crystal; space group; method; transverse elastic wave velocity in the polycrystal [km s⁻¹]; Debye temperature from elastic wave velocities [K]
monoclinic YInSc₂N₄; C2/m, #12; GGA-PBEsol; 4.552; 651.0
Mg2ZnCd2S2Te3; Cm; MACE-MPA-0 (machine-learned potential); 1.895; 203.5
GaAl4N5; Imm2; GGA-PBEsol; 5.475; 822.9
tetragonal In₈AgCuAu₂; I4/mmm, #139; MACE-MPA-0 (machine-learned potential); 1.391; 161.0
orthorhombic RuTeSe; Pmn2₁, #31; GGA-PBEsol; 3.048; 370.0
AlIn2N3; Imm2; GGA-PBEsol; 3.404; 474.2
MgCd2Sc6In3; C2/m; GGA-PBEsol; 2.473; 295.5
tetragonal ReFeNb₁₀; I4/mmm, #139; GGA-PBEsol; 2.387; 313.8
triclinic Ag₂CaSiSeS₃; P1, #1; GGA-PBEsol; 1.664; 202.1
monoclinic AlIn₂ScN₄; C2/m, #12; GGA-PBEsol; 4.222; 624.3
orthorhombic In₃Zn₃Pt₂PdZr₃; Imm2, #44; PET-OMAD-S (machine-learned potential); 1.622; 210.5
monoclinic Hg₂LiNaI₆; Cm, #8; PET-OMat-S (machine-learned potential); 0.943; 91.29